Simulation summary

BEEF-vdW on rescaled rev-vdW-DF2 geometries run on ferromagnetic Co(0001) with one Co atom at a depth of 4.0 Å replaced by Ta (remark: the same calculation in rev-vdW-DF2 missed its lab check on pure metals) finished: Ta-for-Co substitutional energy E_subst (reference states: pure solid Ta, pure ferromagnetic solid Co) = 0.15 eV
RPBE on rescaled rev-vdW-DF2 geometries run on Pd_Ta defect 2.2 Å below the Ta(110) surface (remark: the same calculation in rev-vdW-DF2 missed its lab check on pure metals) finished: E_f(Pd_Ta) with respect to solid Pd and Ta = -0.20 eV, energy of segregation from the corresponding site 4.6 Å deep to this site (negative if favorable) = 0.52 eV
r2SCAN+rVV10 on rescaled rev-vdW-DF2 geometries run on Rh in place of one Ru atom 2.2 Å below the Ru/Si-terminated CsCl-type RuSi(110) surface (remark: the same calculation in rev-vdW-DF2 missed its lab check on pure metals) finished: E_f(Rh_Ru) with respect to solid Rh and Ru = -0.18 eV, energy of segregation from the corresponding site 4.2 Å deep to this site (negative if favorable) = -0.19 eV
r2SCAN+rVV10 on rescaled rev-vdW-DF2 geometries run on Ga in place of one Ta atom 3.7 Å below the N-terminated ε-TaN(10-11) surface (remark: the same calculation in rev-vdW-DF2 missed its lab check on pure metals) finished: E_form(Ga_Ta) with respect to GaH3(g) − 3/2 H2(g) and solid Ta = 2.88 eV
r2SCAN+rVV10 on rescaled rev-vdW-DF2 geometries run on substitutional Nb at a lattice site 0.7 Å below the stepped Rh(211) surface (remark: the same calculation in rev-vdW-DF2 missed its lab check on pure metals; the slab may have a lower magnetic state) finished: E_f(Nb_Rh) with respect to solid Nb and Rh = -1.97 eV, energy of segregation from the corresponding site 4.5 Å deep to this site (negative if favorable) = -0.21 eV
RPBE on r2SCAN geometries run on beryllium in place of an tungsten atom in amorphous WSi2, mean over sites (remark: not checked against measurements; a learned potential made the glass) finished: substitution energy relative to bulk Be and bulk W = 1.07 eV
r2SCAN+rVV10 on rescaled rev-vdW-DF2 geometries run on Mg in place of one Ti atom 1.0 Å below the Si-terminated C49-TiSi2(021) surface, axes a < c < b, Mg relaxes off the site (remark: the same calculation in rev-vdW-DF2 missed its lab check on pure metals; the real surface would probably be partly covered by its own adatoms) finished: E_f(Mg_Ti) with respect to solid Mg and Ti = 1.76 eV, energy of segregation from the corresponding site 4.5 Å deep to this site (negative if favorable) = -1.27 eV
rev-vdW-DF2 run on substitutional Pd at a top-layer Al site of the Al/Ir-terminated IrAl(110) surface (remark: this method missed its lab check on pure metals) finished: E_f(Pd_Al) with respect to solid Pd and Al = 2.23 eV, energy of segregation from the corresponding site 4.4 Å deep to this site (negative if favorable) = -0.83 eV
RPBE on rescaled rev-vdW-DF2 geometries run on substitutional Zr at the Si site 4.9 Å below the Ni/Si-terminated NiSi(111) surface, axes b < a < c (remark: the same calculation in rev-vdW-DF2 missed its lab check on pure metals) finished: E_f(Zr_Si) with respect to solid Zr and Si = 0.58 eV
RPBE on rescaled rev-vdW-DF2 geometries run on Ti in place of one Co atom 3.8 Å below the Co/Si-terminated CoSi2(110) surface, Ti relaxes off the site (remark: the same calculation in rev-vdW-DF2 missed its lab check on pure metals; metastable, as the impurity lies lower away from the site) finished: Ti-for-Co substitutional energy E_subst (reference states: pure solid Ti, pure ferromagnetic solid Co) = 1.83 eV
RPBE on rescaled rev-vdW-DF2 geometries run on Ti_Mo defect 5.2 Å below the Mo(111) surface (remark: the same calculation in rev-vdW-DF2 missed its lab check on pure metals) finished: E_f(Ti_Mo) with respect to solid Ti and Mo = -0.53 eV
DFT-r2SCAN run on gold in place of an nickel atom in amorphous Ni50Ta50, mean over sites (remark: not checked against measurements; a learned potential made the glass; only 2 sites gave a value) finished: substitution energy relative to bulk Au and bulk Ni = 0.80 eV
RPBE on r2SCAN geometries run on B on Nb's site in amorphous Ni60Nb40, mean over sites (remark: not checked against measurements; a learned potential made the glass; only 2 sites gave a value) finished: substitution energy relative to bulk B and bulk Nb = 1.23 eV
r2SCAN+rVV10 on rescaled rev-vdW-DF2 geometries run on bromine replacing one molybdenum atom 1.7 Å beneath the silicon-terminated (10-11) face of hexagonal MoSi2, Br relaxes off the site (remark: the same calculation in rev-vdW-DF2 missed its lab check on pure metals; a host atom moved far off its site; metastable, as a structure with a displaced host atom lies lower) finished: ΔE for host + HBr(g) → host with Br replacing one Mo + ½ H2(g) + Mo(s) = 1.80 eV
r2SCAN+rVV10 on rescaled rev-vdW-DF2 geometries run on Sc-terminated ScSi(010) with one Sc atom in the surface plane replaced by Ni, axes c < a < b (remark: the same calculation in rev-vdW-DF2 missed its lab check on pure metals) finished: substitutional formation energy referenced to ferromagnetic solid Ni and to solid Sc = 1.67 eV, energy of segregation from the corresponding site 4.8 Å deep to this site (negative if favorable) = -0.90 eV
DFT-r2SCAN run on palladium in place of an tantalum atom in amorphous Cu50Ta50, mean over sites (remark: not checked against measurements; a learned potential made the glass; only 2 sites gave a value) finished: substitution energy relative to bulk Pd and bulk Ta = -0.35 eV
RPBE on rescaled rev-vdW-DF2 geometries run on substitutional Pd atom in the topmost atomic layer of the stepped Ru(10-15) surface (remark: the same calculation in rev-vdW-DF2 missed its lab check on pure metals) finished: E_f(Pd_Ru) with respect to solid Pd and Ru = -0.63 eV, energy of segregation from the corresponding site 3.9 Å deep to this site (negative if favorable) = -1.14 eV
BEEF-vdW on rescaled rev-vdW-DF2 geometries run on substitutional Pt at the Ti site 0.2 Å below the Si/Ti-terminated Ti5Si3(0001) surface (remark: the same calculation in rev-vdW-DF2 missed its lab check on pure metals) finished: E_f(Pt_Ti) with respect to solid Pt and Ti = -0.94 eV, energy of segregation from the corresponding site 5.1 Å deep to this site (negative if favorable) = -1.30 eV
r2SCAN+rVV10 on rescaled rev-vdW-DF2 geometries run on H at one Ti site 2.2 Å deep in the TiN(100) slab, H sits at the side of the vacancy, whose formation is included (remark: the same calculation in rev-vdW-DF2 missed its lab check on pure metals) finished: replacement energy of Ti by H, with ½ H2(g) as the H source and solid Ti as the Ti reservoir = 3.22 eV
r2SCAN+rVV10 on rescaled rev-vdW-DF2 geometries run on (100) face of copper with one zinc atom incorporated substitutionally in its first atomic layer (remark: the same calculation in rev-vdW-DF2 missed its lab check on pure metals) finished: E_f(Zn_Cu) with respect to solid Zn and Cu = -0.53 eV, energy of segregation from the corresponding site 5.4 Å deep to this site (negative if favorable) = -0.27 eV
r2SCAN+rVV10 on rescaled rev-vdW-DF2 geometries run on Ir_Zr in ZrSi2(021) (Si-terminated, site depth 4.3 Å), axes c < a < b (remark: the same calculation in rev-vdW-DF2 missed its lab check on pure metals) finished: E_f(Ir_Zr) with respect to solid Ir and Zr = 3.10 eV, energy of segregation from the corresponding site 4.6 Å deep to this site (negative if favorable) = 0.12 eV
RPBE on r2SCAN geometries run on Zr on W's site in amorphous W64B20N16, mean over sites (remark: not checked against measurements; a learned potential made the glass) finished: substitution energy relative to bulk Zr and bulk W = -0.53 eV
DFT-r2SCAN run on zinc in place of an tantalum atom in amorphous Ru50Ta50, mean over sites (remark: not checked against measurements; a learned potential made the glass; only 2 sites gave a value) finished: substitution energy relative to bulk Zn and bulk Ta = 0.59 eV
RPBE on rescaled rev-vdW-DF2 geometries run on Hf in place of one Al atom 5.7 Å below the Al-terminated NiAl(100) surface (remark: the same calculation in rev-vdW-DF2 missed its lab check on pure metals; the clean slab may be magnetic) finished: E_f(Hf_Al) with respect to solid Hf and Al = 0.85 eV
BEEF-vdW on rescaled rev-vdW-DF2 geometries run on Sc substituting for one Al atom at a depth of 4.7 Å in Al-terminated θ-CuAl2(001) (remark: the same calculation in rev-vdW-DF2 missed its lab check on pure metals) finished: E_f(Sc_Al) with respect to solid Sc and Al = -0.79 eV
r2SCAN+rVV10 on rescaled rev-vdW-DF2 geometries run on Zr_Pt in PtSi(011) (Si-terminated, site depth 4.0 Å), axes b < a < c (remark: the same calculation in rev-vdW-DF2 missed its lab check on pure metals) finished: E_f(Zr_Pt) with respect to solid Zr and Pt = 0.68 eV
RPBE on rescaled rev-vdW-DF2 geometries run on Zr_Ta in TaSi2(10-12) (Si-terminated, site depth 3.3 Å) (remark: the same calculation in rev-vdW-DF2 missed its lab check on pure metals) finished: E_f(Zr_Ta) with respect to solid Zr and Ta = -0.11 eV, energy of segregation from the corresponding site 4.2 Å deep to this site (negative if favorable) = -0.07 eV
RPBE on r2SCAN geometries run on niobium in place of an tantalum atom in amorphous TaC, mean over sites (remark: not checked against measurements; a learned potential made the glass) finished: substitution energy relative to bulk Nb and bulk Ta = -0.06 eV
rev-vdW-DF2 run on Co/Si-terminated CoSi(100) with one Co atom 0.9 Å below the surface replaced by Nb (remark: this method missed its lab check on pure metals; the clean slab may be magnetic) finished: Nb-for-Co substitutional energy E_subst (reference states: pure solid Nb, pure ferromagnetic solid Co) = 0.74 eV
PBEsol on r2SCAN geometries run on potassium in place of an tungsten atom in amorphous Ru46W28N26, mean over sites (remark: not checked against measurements; a learned potential made the glass; only 2 sites gave a value) finished: substitution energy relative to bulk K and bulk W = 3.55 eV
PBEsol on r2SCAN geometries run on beryllium in place of an ruthenium atom in amorphous Ru72B28, mean over sites (remark: not checked against measurements; a learned potential made the glass) finished: substitution energy relative to bulk Be and bulk Ru = -0.53 eV
DFT-r2SCAN run on K on Ni's site in amorphous Ni55W45, mean over sites (remark: not checked against measurements; a learned potential made the glass) finished: substitution energy relative to bulk K and bulk Ni = 6.31 eV